Simulation summary

Calculations on the reaction Ru(dmbd)(CO)3 → C9H9O3Ru* + H* (by C-H scission; Ru(dmbd)(CO)3 = tricarbonyl(2,3-dimethylbutadiene)ruthenium) at a full inhibitor layer of butanethiol (bound by BuSH → C4H9S* + ½ H2; 5.7 per nm²) on clean Ru(0001) (1.57 nm² cell) with r²SCAN+rVV10 (remark: not checked against measurements; a structure isn't fully relaxed; from a constrained structure, not a true saddle) yield a transition-state energy relative to the separated reactants of 6.39 eV, a ΔE‡ (from the adsorbed state) of 6.89 eV and an inhibitor-induced shift in transition-state energy (inhibited minus uninhibited surface, each at its best site) of 10.24 eV.
With r²SCAN+rVV10, we obtain for the reaction [C7H17NO2Si]H* + MoCl5 → [C7H17NO2Si]MoCl4* + HCl at a full inhibitor layer of (3-aminopropyl)triethoxysilane (bound by APTES + H* → SiC7H18NO2* + C2H6O; 1.4 per nm²), less one molecule per cell, on amorphous SiO2 with 4.1 OH per nm² (1.45 nm² cell) (remark: not checked against measurements; an unconfirmed saddle; one patch of a glass that a learned potential made; the slab has a lower form) a transition-state energy relative to the separated reactants of 0.03 eV and a ΔE‡ (from the adsorbed state) of 1.50 eV.
With r²SCAN+rVV10, we obtain for the reaction MoCl5 → MoCl5* (between the inhibitors) at a full inhibitor layer of 1-hexyne (bound by BuCCH → C6H9* + ½ H2; 5.9 per nm²), less one molecule per cell, on bare Mo(110) (1.54 nm² cell) (remark: not checked against measurements; the top may be a constrained point on the way into the layer) a transition-state energy relative to the separated reactants of -0.83 eV.
With HSE06-D3(BJ)//r²SCAN+rVV10, we obtain for the reaction NH3(g) → NH2* + H* (dissociative adsorption) at two neighbouring atoms of a step's edge (bare Si and bare Si) on otherwise H-passivated 4H-SiC(000-1) surface with bilayer-high steps (2.62 nm² cell) (remark: r2SCAN+rVV10 missed its lab check on barriers; a spin crossing wasn't calculated; a structure isn't fully relaxed; its electronic state is in doubt) a transition-state energy relative to the separated reactants of -1.28 eV.
With HSE06-D3(BJ)//r²SCAN+rVV10, we obtain for the reaction Mo(MeCp)(CO)2(NO) → Mo(MeCp)(CO)(NO)* + CO (Mo(MeCp)(CO)2(NO) = dicarbonyl(methylcyclopentadienyl)(nitrosyl)molybdenum) at a full inhibitor layer of aniline (bound by aniline + OH* → C6H6N* + H2O; 4.5 per nm²) on amorphous Al2O3 with 7.2 OH/nm² (1.11 nm² cell) (remark: not checked against measurements; a structure isn't fully relaxed; a surface atom is drawn up, over an unknown barrier; from a constrained structure, not a true saddle; one patch of a glass that a learned potential made; the slab has a lower form) a transition-state energy relative to the separated reactants of 5.90 eV, a ΔE‡ (from the adsorbed state) of 6.54 eV and an inhibitor-induced shift in transition-state energy (inhibited minus uninhibited surface, each at its best site) of 5.78 eV.
Calculations on the reaction HfCl4 → HfCl3* + Cl* at a full inhibitor layer of acetic acid (bound by AcOH + OH* → C2H3O2* + H2O; 5.7 per nm²) on native oxide of Co metal (wurtzite CoO(0001) model, 5.7 bridging OH groups per nm²) (1.40 nm² cell) with r²SCAN+rVV10 (remark: not checked against measurements; an unconfirmed saddle) yield a transition-state energy relative to the separated reactants of 0.34 eV, a ΔE‡ (from the adsorbed state) of 0.87 eV and an inhibitor-induced shift in transition-state energy (inhibited minus uninhibited surface, each at its best site) of 3.10 eV.
Calculations on the reaction Mo(CO)6 → MoC6O6(NH2)* (in which the surface's Si-N bond parts, with what it took from the surface in brackets) at a full inhibitor layer of acetylacetone (enol) (bound by Hacac + NH2* → C5H7O2* + NH3; 3.4 per nm²), less one molecule per cell, on non-crystalline Si3N4 with 4.3 surface NH2 and 4.3 surface NH per square nanometer (1.16 nm² cell) with rev-vdW-DF2//r²SCAN+rVV10 (remark: not checked against measurements; an unconfirmed saddle; its edge-sharing tetrahedra may be unusually reactive; one patch of a glass that a learned potential made; the slab has a lower form) yield a transition-state energy relative to the separated reactants of 1.09 eV, a ΔE‡ (from the adsorbed state) of 1.64 eV and an inhibitor-induced shift in transition-state energy (inhibited minus uninhibited surface, each at its best site) of 0.06 eV.
Calculations on the reaction GaCH3(g) + NH2* → NH(GaH(CH3))* (insertion in a surface bond) at a surface Al atom on H-precovered AlN(0001), reaction site excepted (H on three top atoms in four, a neighbouring Al bears H, 1.00 nm² cell) with HSE06-D3(BJ)//r²SCAN+rVV10 (remark: not checked against measurements; a higher saddle may lie on the way; the surface rearranged as it relaxed) yield a transition-state energy relative to the separated reactants of 0.00 eV and a reverse reaction barrier of 2.27 eV.
Calculations on the reaction Si2Cl6 → Si2Cl5* + Cl* at a full inhibitor layer of (dimethylamino)trimethylsilane (bound by SiMe3(NMe2) → SiC5H14N* + ½ H2; 2.0 per nm²) on clean W(110) (1.48 nm² cell) with optB88-vdW//r²SCAN+rVV10 (remark: not checked against measurements; from a constrained structure, not a true saddle; the inhibitors move aside, over an unknown barrier; the top may be a constrained point on the way into the layer) yield a transition-state energy relative to the separated reactants of 0.77 eV and an inhibitor-induced shift in transition-state energy (inhibited minus uninhibited surface, each at its best site) of 1.27 eV.
With ωB97M-V//r²SCAN+rVV10, we obtain for the reaction HfCl4 → HfCl3* + Cl* at a full inhibitor layer of trimethoxy(phenyl)silane (bound by SiPh(OMe)3 + H* → SiC8H11O2* + CH4O; 2.5 per nm²) on amorphous HfO2 with 6.7 OH/nm² (1.19 nm² cell) (remark: not checked against measurements; an unconfirmed saddle; one patch of a glass that a learned potential made) a transition-state energy relative to the separated reactants of 0.72 eV, a ΔE‡ (from the adsorbed state) of 1.88 eV and an inhibitor-induced shift in transition-state energy (inhibited minus uninhibited surface, each at its best site) of 3.26 eV.
Calculations on the reaction [C5H7O2]* + Hf(MeCp)2Me(OMe) → Me* + [C5H7O2]Hf(MeCp)2(OMe)* (Hf(MeCp)2Me(OMe) = methoxo(methyl)bis(methylcyclopentadienyl)hafnium) at a full inhibitor layer of acetylacetone (enol) (bound by Hacac → C5H7O2* + ½ H2; 2.7 per nm²) on clean Cu(111) (1.48 nm² cell) with r²SCAN+rVV10 (remark: not checked against measurements; from a constrained structure, not a true saddle; the true top may be higher) yield a transition-state energy relative to the separated reactants of 0.34 eV and a ΔE‡ (from the adsorbed state) of 1.02 eV.
Calculations on the reaction Ru(EtCp)2 → C14H17Ru* + H* (by C-H scission, on the surface's metal atoms; Ru(EtCp)2 = bis(ethylcyclopentadienyl)ruthenium) at a full inhibitor layer of isopropanol (bound by iPrOH → C3H7O* + ½ H2; 5.0 per nm²), less one molecule per cell, on clean (100)-oriented TiN surface (1.78 nm² cell) with optB88-vdW//r²SCAN+rVV10 (remark: not checked against measurements) yield a transition-state energy relative to the separated reactants of 1.29 eV, a ΔE‡ (from the adsorbed state) of 2.27 eV, an inhibitor-induced shift in transition-state energy (inhibited minus uninhibited surface, each at its best site) of 1.08 eV and a ΔE_rxn (separated reactants → adsorbed products) of 0.33 eV.
With optB88-vdW//r²SCAN+rVV10, we obtain for the reaction O-H* + MoO2Br2 → O-MoO2Br* + HBr on hydroxylated m-ZrO2(-111) slab carrying 4.5 bridging OH per nm² (1.33 nm² cell) (remark: r2SCAN+rVV10 missed its lab check on barriers) a transition-state energy relative to the separated reactants of -1.83 eV.
Calculations on the reaction OH* + Hacac → acac* + H2O (Hacac = acetylacetone (enol)) on amorphous MoO3 with 4.1 OH/nm² (model of the native oxide on Mo) (1.46 nm² cell) with optB88-vdW//r²SCAN+rVV10 (remark: r2SCAN+rVV10 missed its lab check on barriers; one patch of a glass that a learned potential made) yield a transition-state energy relative to the separated reactants of -0.67 eV.
Calculations on the reaction O-H* + Ru(EtCp)2 → O-Ru(EtCp)* + EtCpH (Ru(EtCp)2 = bis(ethylcyclopentadienyl)ruthenium) at a full inhibitor layer of (dimethylamino)trimethylsilane (bound by SiMe3(NMe2) + H* → SiC3H9* + C2H7N; 3.9 per nm²), less one molecule per cell, on amorphous Ta2O5 with 4.7 OH/nm² (1.27 nm² cell) with r²SCAN+rVV10 (remark: not checked against measurements; one patch of a glass that a learned potential made; the slab has a lower form) yield a transition-state energy relative to the separated reactants of 1.83 eV, an inhibitor-induced shift in transition-state energy (inhibited minus uninhibited surface, each at its best site) of 1.70 eV, a ΔE_rxn (separated reactants → adsorbed products) of 1.15 eV and an overall energy change of reaction from isolated reactants to isolated products of 2.00 eV.
With PBE0-D3(BJ) on r²SCAN+rVV10 geometries, we obtain for the reaction B-N + H2 → B-H + H-N of one molecule with one B-N bond in sp²-bonded a-BN (at one 1.51 Å bond picked for a low transition state and for a low product, with the attacked B bonded to 3 N, and the leaving N to 3 B at angles of 105° and 135° to the bond) (remark: barely checked against measurements; the glass is a bond-switching model; probably about 0.2 eV too low, to judge by coupled cluster on molecules; the highest of 3 saddles) a ΔE‡ (relative to the separated gas molecule and glass) of 1.11 eV and a barrier to reaction from the molecule's energetically most favourable state beside the bond of 1.05 eV.